First-principles data

compound	symmetry	case	theory	calculated smallest direct gap [eV]
gamma-SnF₂	P4₁2₁2, #92	-	HSE06	4.870
monoclinic SnGeSb₄Se₈	C2/m, #12	two-dimensional crystal, 2 layers thick	LDA	0.238